Computed values

Within r2SCAN meta-GGA, the (101) surface plane of tetragonal IrTa [#123] is found to have a vacuum work function of 4.40 eV. Within r2SCAN meta-GGA, the (112) surface plane of D022 titanium trialuminide [#139] is found to have a vacuum work function of 4.21 eV. Within r2SCAN meta-GGA, the (112) surface plane of tetragonal CoTa4Si [#97] (spin-unpolarized) is found to have a vacuum work function of 4.12 eV. The (110) surface plane of tetragonal Os2NbLu [#123] was studied in r2SCAN meta-GGA, where its vacuum work function equals 4.19 eV. The (112) surface plane of tetragonal Ga2Au2Y [#139] was studied in r2SCAN meta-GGA, where its vacuum work function equals 3.94 eV. Within r2SCAN meta-GGA, the (101) surface plane of tetragonal Co2Mn2N [#123] is found to have a vacuum work function of 3.72 eV. The (11-22) surface of ScBeB [P63/mmc] was studied in r2SCAN meta-GGA, where its vacuum work function equals 2.97 eV. Within r2SCAN meta-GGA, the (211) surface plane of CsCl-type InY is found to have a vacuum work function of 3.28 eV. The (110) surface plane of cubic Ru2ScSb [#225] was studied in r²SCAN+rVV10, where its vacuum work function equals 4.11 eV. Within r2SCAN meta-GGA, the (10-12) surface of IrB [P63/mmc] is found to have a vacuum work function of 5.20 eV. The (111) surface plane of cubic OsSc [#221] was studied in r2SCAN meta-GGA, where its vacuum work function equals 3.89 eV. Within r2SCAN meta-GGA, the (221) surface of Y3Al [Pm-3m] is found to have a vacuum work function of 2.99 eV.